amorphous lanthanum yttrium oxynitride (Y/(La+Y) = 0.43, N/(N+O) = 0.3) by r2SCAN with HSE06's shift (remark: a learned potential made the glass) => calculated E_Tauc 3.042 eV, refractive index at 633 nm 2.297
amorphous Ge36Se64 by r2SCAN with HSE06's shift (remark: a learned potential made the glass; this method failed a lab check: Tauc gap, between like materials) => calculated E_Tauc 1.451 eV
a-Sb0.26Te0.58Se0.16 by r2SCAN with HSE06's shift (remark: a learned potential made the glass; this method failed a lab check: Tauc gap, between like materials) => calculated E_Tauc 0.600 eV
amorphous silicon aluminum boron oxynitride (Al/(Si+Al+B) = 0.06, B/(Si+Al+B) = 0.05, N/(N+O) = 0.74) by r2SCAN with HSE06's shift (remark: a learned potential made the glass) => calculated E_Tauc 4.761 eV, refractive index at 633 nm 1.906
a-As0.24Te0.37Se0.39 by r2SCAN with HSE06's shift (remark: a learned potential made the glass; this method failed a lab check: Tauc gap, between like materials) => calculated E_Tauc 0.993 eV
a-SnInOx (Sn:In = 76:24) by r2SCAN with HSE06's shift (remark: a learned potential made the glass) => calculated E_Tauc 2.071 eV, refractive index at 633 nm 2.131
a-Sb0.19Te0.81 by r2SCAN with HSE06's shift (remark: a learned potential made the glass; this method failed a lab check: Tauc gap, between like materials) => calculated E_Tauc 0.599 eV
amorphous Ti55La21Hf14Si10 oxide by r2SCAN with HSE06's shift (remark: a learned potential made the glass) => calculated E_Tauc 4.399 eV, refractive index at 633 nm 2.161
a-Sn0.5In0.3Ge0.2O1.85 by r2SCAN with HSE06's shift (remark: a learned potential made the glass) => calculated E_Tauc 2.409 eV, refractive index at 633 nm 2.038
amorphous Ta56Si34Hf10 oxide by r2SCAN with HSE06's shift (remark: a learned potential made the glass) => calculated E_Tauc 4.944 eV, refractive index at 633 nm 1.891
amorphous Al53Ti47 oxide by r2SCAN with HSE06's shift (remark: a learned potential made the glass) => calculated E_Tauc 4.201 eV, refractive index at 633 nm 2.041
a-Nb0.58La0.42O2.08 by r2SCAN with HSE06's shift (remark: a learned potential made the glass) => calculated E_Tauc 4.618 eV, refractive index at 633 nm 2.071